Calculated properties

Task: estimate the hybrid DFT (HSE06) result for the (001) surface plane of beta-BiFeO3 in Pnma (film 10.7 angstroms in thickness) (remark: not the ground state).
Answer: magnetization M 1.00 μB per atom

Task: estimate the MACE-MPA-0 (machine-learned potential) result for the (110) surface plane of tetragonal HfTaMn2 in P4/mmm (film 4.3 angstroms in thickness).
Answer: surface formation energy 2.12 J/m^2

Task: estimate the DFT (LDA) result for neutral O_i in cubic Sc4As3Se in Pm-3m (supercell of 32 atoms).
Answer: N(E) within ~0.4 eV of EF 0.224 states/eV per atom

Q: What does hybrid DFT (HSE06) give for trigonal CsLiTeBr6 in P312?
A: The volume per atom is 39.9 A^3/atom.

Q: What does DFT-PBEsol give for cubic RbKCu2H4 in F-43m?
A: The volume per atom is 13.9 A^3/atom.

Q: What does DFT (r2SCAN) give for the (100) surface plane of D1a TiCu4 (film 5.8 angstroms in thickness)?
A: The mean nearest-neighbour distance is 2.461 Å, the film thickness measured between the outermost atomic centers is 4.838 Å and the separation of the closest pair of atoms is 2.400 Å.

Q: What does DFT (LDA) give for trigonal VSnS3Te in P3m1?
A: The N(E) within ~0.4 eV of EF is 0.459 states/eV per atom, the spin polarisation near the Fermi level is 66.16 % and the maximum spin magnetic moment on a single atom is 1.462 μB.

Q: What does PET-MAD-S 1.6 (machine-learned potential) give for the (11-20) surface plane of hexagonal ScAgGa in P6_3/mmc (film 4.4 angstroms in thickness)?
A: The surface formation energy is 1.34 J/m^2.

Q: What does SCAN0 give for neutral V_P in hexagonal In3PAs2 in P6_3mc (supercell of 36 atoms)?
A: The total magnetic moment per cell is 1 μB and the maximum spin magnetic moment on a single atom is 0.094 μB.

Task: estimate the DFT (r2SCAN) result for the (100) surface plane of orthorhombic CaTiN2 in Pmmn (film 3.6 angstroms in thickness).
Answer: IP 3.53 eV

Task: estimate the DFT (r2SCAN) result for the (101) surface plane of t-HfO2 (film 8.8 angstroms in thickness).
Answer: IP 7.06 eV

Q: What does rVV10 give for a neutral Pb-on-Se antisite (next to 1 Cd and 2 Pb) in PbCdSeTe in P1 (36-atom cell, from the pure elements) (remark: doubtful)?
A: The formation enthalpy is 1.58 eV.